Calculated properties

atomic O adsorbed on Ir(111) precovered with 1.9 (MeCp) per nm², 1.61 nm² cell by RPBE//rev-vdW-DF2 (remark: the same calculation in rev-vdW-DF2 missed its lab check on clean surfaces) => formation energy relative to H2O(g) and H2(g) 0.95 eV
N_O in a-Ga2O3, at an O site originally bonded to Ga at 1.82 Å, Ga at 1.84 Å, Ga at 1.89 Å, Fermi level at the conduction band minimum, against ½N2 and ½O2 by HISS (remark: a learned potential made the glass; not checked against measurements, and a related check on crystals missed; a single hole may be bound too weakly; one site in one model) => E_f (q = 0) 4.77 eV
B2 adsorbed on Al/Co-terminated CoAl(110) by rev-vdW-DF2 (remark: this method missed its lab check; the surface itself rearranges) => formation energy relative to BH3(g) and H2(g) -1.08 eV
F_i defect in amorphous In-Ga-Zn oxide, cation ratio In:Ga:Zn = 2:2:1, at a site where it rests at charge -1 as a fluoride ion, with F bonded to In at 2.18 Å, Ga at 2.22 Å, In at 2.46 Å, Fermi level at the conduction band minimum, against ½F2 by HSE06 (relaxed in HSE06) (remark: a learned potential made the glass; not checked against measurements; one site in one model) => E_f (q = -1) -3.24 eV